Calculated properties

## the aqueous oxidation of the Si-H bond of SiH(SiH3)2-H (a cluster model of silicon) by HO2⁻, no further explicit waters, etchant at 1 mol/L, multistep oxidation
PBE0-D3(BJ)/SMD//B3LYP-D4 results
remark: this method missed its lab check; the change with temperature is unreliable; with so few waters the barrier may be far off
lg(k/s⁻¹) per bond from Eyring theory at 80 °C and c(etchant) = 1 mol/L: 6.7

## Eu-doped tetragonal (P42/nmc) Hf0.5Zr0.5O2 with Eu on 12.5% of cation sites and compensating vacancies on 3.12% of O sites, stress-free, Hf14Zr14Eu4O62 SQS supercell, one configuration
PBEsol results
remark: the same calculation in r2SCAN+rVV10 missed its lab check; the tetragonal cell is distorted, and is tetragonal only on average; nearer to cubic than to tetragonal
⟨ε^S⟩, static relative permittivity: 32.6
lowest eigenvalue of the clamped static dielectric tensor: 27.3
middle principal static relative permittivity at fixed strain: 33.0
highest principal static relative permittivity at constant strain: 37.5

## Ga-Zn-O in the amorphous phase (Ga:Zn at. ratio 2:1), Ga atom (bonded to 5 O at 1.84 to 2.04 Å), no defects, quench #8
r2SCAN with semicore states results
remark: such values missed their lab check; a learned potential made the glass; the sign means little, as η is near 1
⁷¹Ga NMR quadrupolar coupling parameter C_Q: -12.1 MHz

## H–Ge(111) (one Ge–H bond per surface Ge), band of the antisymmetric Mo-O stretch of O bonded to Mo (one mode per cell) at the reacting site after the step Ge-H* + MoO2Cl2 → Ge-MoO2Cl* + HCl, lateral cell size 1.2 nm²
PBEsol results
remark: not checked against measurements; the product may have lower forms
infrared intensity per cell for polarization perpendicular to the surface: 0.0 km/mol

## reaction MoCp2Cl2* → Mo(cyclo[CCHCHCHCH])CpCl2* + H* on Mo(110) precovered with 3.4 C2H5 per nm², simulation cell of 1.75 nm² in the surface plane
rev-vdW-DF2 results
remark: further bonds break past the saddle
d_TS(C-H), breaking bond: 1.36 Å
absolute value of the transition-state imaginary frequency, frozen slab: 634 cm⁻¹
net Bader charge of the adsorbate at the transition state: -1.80 e
ZPVE correction to the forward barrier height: -0.13 eV

## 4H-SiC, S on the C site neighboring vanadium on the Si site, 4H polytype, charge state +1, C_3v symmetry
PBEsol at r2SCAN's lattice results
average S–Si bond length over 3 bonds to the defect S: 2.186 Å

## amorphous In-Ga-Zn-O (In:Ga:Zn = 3:1:1), O atom (neighbours Zn at 1.89 Å (which has 4 O), In at 2.09 Å (5 O), In at 2.12 Å (5 O); 2.6 Å from the defect) at interstitial H (charge -1; as H on metal; nearest metals In at 1.9 Å, In at 2.0 Å, Zn at 2.7 Å, Ga at 2.9 Å and In at 3.4 Å)
HSE06 on r2SCAN geometries results
remark: such values missed their lab check; a learned potential made the glass; usually not the lowest form at this charge
C_Q (e²qQ/h) of ¹⁷O: 3.90 MHz
quadrupole asymmetry parameter η: 0.86

## the reaction CH3NH* → CH3* + NH* on Al-terminated Ni2Al3(10-11)
RPBE//rev-vdW-DF2 results
remark: not checked against measurements
ΔE_rxn (species adsorbed separately): -0.64 eV

## zinc-blende InP in F-43m, C on P's site next to a vacancy of P, charge +1, spin 1/2, about Cs symmetry, nucleus: P with 4 In at 2.53 to 2.58 Å, 2.53 Å from the atom with the most spin
HSE06 results
remark: this charge is never the stable one; the isotropic part lacks core polarization
eigenvalue of A(³¹P) closest to zero: 16.2 MHz
median-magnitude eigenvalue of A(³¹P): 17.9 MHz
³¹P A-tensor principal component of greatest magnitude: 56.9 MHz

## anatase TiO2, Co_Ti defect, spin magnetic moments of 3 and 2 μB in charge states +2 and +1, respectively, metastable in charge state +1
HSE06 results
remark: the same atoms are lower as another defect; the spin is unsure; the carrier changes its orbital on the way; the host also self-traps holes; such barriers missed their lab check, and real ones can be far lower
ΔE_b for h⁺ capture (Marcus), initial charge state +1: 0.00 eV

## wurtzite ZnO(0001) with a bridging hydroxyl coverage of 5.6 OH/nm², reaction O-H* + O-InMe2* → (O)2InMe* + CH4 (later ligand exchange; following O-H* + InMe3 → O-InMe2* + CH4; the grafted In is bonded to one O and one OH of the surface), 1.08 nm² slab cell
r2SCAN+rVV10 results
remark: may be largely strain; the polar slab has an unscreened field
formed In-O bond length in the final state (FS): 2.08 Å

## dissociation of adsorbed (CH3)3CNH2 into adsorbed CH3C(CH2)(CH3)NH2 and H on CH2CHCH2-precovered Ir(111) (2.9 CH2CHCH2 per nm²), simulation cell of 1.03 nm² in the surface plane
rev-vdW-DF2 results
d_TS(C-H), breaking bond: 1.48 Å
absolute value of the transition-state imaginary frequency, frozen slab: 838 cm⁻¹
net Bader charge of the adsorbate at the transition state: 0.20 e
ZPVE correction to the forward barrier height: -0.14 eV

## the reactant complex of the gas-phase abstraction ScCp2Cl + SiCl3 → ScCp2 + SiCl4, doublet
r2SCAN-D4//ωB97X-D3(BJ) results
remark: not checked against measurements
relative enthalpy ΔH at 298 K (isolated reactants taken as zero): -56.9 kJ/mol

## Si–Br bond-breaking reaction in water between HF and the Si(SiH3)3–Br cluster model of halogen-etched Si, with 4 extra explicit water molecules and 1 M etchant, via an associative route
r2SCAN-D4/SMD//B3LYP-D4 results
remark: this method missed its lab check; no saddle was found, so a constrained structure stands in for it; in ωB97M-V/SMD it lies below a neighboring minimum, so is no barrier from that side
Gibbs free energy of the first transition state (Si-F bond formation and H transfer) relative to the separated reactants at 25 °C: 30.0 kJ/mol

## fluorinated m-HfO2(-111) with 18.3 F/nm², ligand transfer F* + B(OCH3)3 → OCH3* + BF(OCH3)2, which hands OCH3 to a top Hf atom (originally bonded to 5 F and 3 O), lateral cell area of 1.31 nm²
HSE06-D3(BJ)//r2SCAN+rVV10 results
remark: r2SCAN+rVV10 missed its lab check on barriers; a higher saddle may lie on the way; the barrier may be largely the molecule's release from another site; the starting site has a lower form; the surface is metastable, as it has a lower form
energy barrier from the adsorbed state: 0.93 eV
ΔE_TS (relative to the separated reactants): 0.02 eV

## bixbyite In2O3 in Ia-3, Mg on In's site next to Mo on In's site, charge +1, spin 1/2, on the In site with 6 O at a mean 2.18 Å and the In site with 6 O at a mean 2.19 Å, about C1 symmetry, nucleus: In with 6 O at 2.12 to 2.29 Å, 3.34 Å from the atom with the most spin
r2SCAN on HSE06 geometries results
spin-up minus spin-down electron count in the atom's Voronoi cell: 0.014 electrons